Computed values

- As₅Te₇I (space group Cm, No. 8), n-type carriers: r2SCAN + SOC (remark: The undoped crystal's own electrons and holes change the coefficient by 10 μV/K or more up to 10¹⁹ per cm³ at 600 K and up to 10²⁰ at 900 K, and the second set's often at heavier doping and lower temperature too. Those values hang on the gap, and on giving electrons and holes the same relaxation time. r2SCAN usually makes a gap too narrow. HSE06 gives these bands a gap of 0.57 eV) thermopower at 900 K for a doping level of 1e+18 cm⁻³ -166 μV/K, thermopower at 900 K for a doping level of 1e+19 cm⁻³ -206 μV/K, thermopower at 900 K for a doping level of 1e+20 cm⁻³ -216 μV/K, thermopower at 900 K for a doping level of 1e+21 cm⁻³ -83 μV/K
- K₂CdP₂O₇ (space group C2/c, No. 15), n-type carriers: r2SCAN + SOC thermopower at 900 K for a doping level of 1e+18 cm⁻³ -553 μV/K, thermopower at 900 K for a doping level of 1e+19 cm⁻³ -356 μV/K, thermopower at 900 K for a doping level of 1e+20 cm⁻³ -170 μV/K
- cadmium hexacyanoruthenate(II) (Cd₂Ru(CN)₆) (space group P-31m, No. 162), n-type carriers: r2SCAN + SOC thermopower at 900 K for a doping level of 1e+18 cm⁻³ -658 μV/K, thermopower at 900 K for a doping level of 1e+19 cm⁻³ -461 μV/K, thermopower at 900 K for a doping level of 1e+20 cm⁻³ -274 μV/K, thermopower at 900 K for a doping level of 1e+21 cm⁻³ -138 μV/K
- TmBi₂O₄Cl (space group P4/mmm, No. 123), n-type carriers: r2SCAN + SOC thermopower at 900 K for a doping level of 1e+18 cm⁻³ -491 μV/K, thermopower at 900 K for a doping level of 1e+19 cm⁻³ -296 μV/K, thermopower at 900 K for a doping level of 1e+20 cm⁻³ -125 μV/K
- Li4Ca3Si2N6 (space group C2/m), electrons: HSE06 + SOC thermopower at 900 K for a doping level of 1e+18 cm⁻³ -627 μV/K, thermopower at 900 K for a doping level of 1e+19 cm⁻³ -429 μV/K, thermopower at 900 K for a doping level of 1e+20 cm⁻³ -236 μV/K, thermopower at 900 K for a doping level of 1e+21 cm⁻³ -76 μV/K
- LaZr2F11 (space group Ibam), electrons: r2SCAN + SOC thermopower at 900 K for a doping level of 1e+18 cm⁻³ -776 μV/K, thermopower at 900 K for a doping level of 1e+19 cm⁻³ -577 μV/K, thermopower at 900 K for a doping level of 1e+20 cm⁻³ -379 μV/K, thermopower at 900 K for a doping level of 1e+21 cm⁻³ -179 μV/K
- YScF6 (space group Fm-3m), holes: HSE06 + SOC thermopower at 900 K for a doping level of 1e+18 cm⁻³ 900 μV/K, thermopower at 900 K for a doping level of 1e+19 cm⁻³ 702 μV/K, thermopower at 900 K for a doping level of 1e+20 cm⁻³ 504 μV/K, thermopower at 900 K for a doping level of 1e+21 cm⁻³ 305 μV/K
- palladium bromide (PdBr₂) (space group C2/c, No. 15), n-type carriers: HSE06 + SOC thermopower at 900 K for a doping level of 1e+18 cm⁻³ -707 μV/K, thermopower at 900 K for a doping level of 1e+19 cm⁻³ -509 μV/K, thermopower at 900 K for a doping level of 1e+20 cm⁻³ -315 μV/K, thermopower at 900 K for a doping level of 1e+21 cm⁻³ -146 μV/K